P42/mnm Ti2N (210)/P21/c La2Si2O7 (001) was studied in r²SCAN+rVV10 (remark: this method failed a lab check: work of separation), where its work of separation equals 1.60 J/m^2.
Within r²SCAN+rVV10 with HSE06 band edges, 1L-ZrSSe/1L-MoSi2N4 is found to have a conduction band lineup (ZrSSe measured from MoSi2N4) of -1.382 eV.
Within r²SCAN+rVV10 with HSE06 band edges, CuZn(110) on ZrSiO4(101) (zircon structure) is found to have an n-type barrier height of 2.73 eV.
Within r2SCAN, Si→As substitution at the WSi2(110)/Si(111) junction interface (0.49×10¹⁴ cm⁻²) (remark: the contact is strongly strained; an idealized interface; this method failed its lab check) is found to have a dopant segregation energy (interface minus Si bulk) of -0.64 eV and an energy to transfer the dopant from the WSi2 interior to the interface of -1.50 eV.